At the DFT (r2SCAN) level, LaNb2O6 (space group C2/m) shows a lattice parameter along the a axis of 9.611 angstrom, a lattice parameter b of 4.066 angstrom, a c-axis length of 7.246 angstrom, a density of 5.450 g/cm3, an average nearest-neighbor distance ⟨d_NN⟩ of 1.990 angstrom and a lattice parameter β (conventional cell) of 115.1 degrees.
According to DFT (PBEsol), a Va(K)⁰ center (13-fold site) in ordered KNaS0.5Se0.5 (space group P4mm, #99) (24-atom supercell) has a net μ_spin per cell of 1 μ_B and a largest atomic spin magnetic moment of 0.155 μ_B.
At the mBEEF level, ordered W0.5Mo0.5Al (space group P4mm, #99) (remark: doubtful: it includes the strain energy of another functional's geometry) shows an E_form of -0.2 eV per atom.
At the r2SCAN+D3(BJ)-ATM level, Y substituting for Sc in Mg2ScBiO6 (space group R3) (1 in 7) (remark: doubtful: the cell isn't fully relaxed) shows a substitutional energy of 0.2 eV.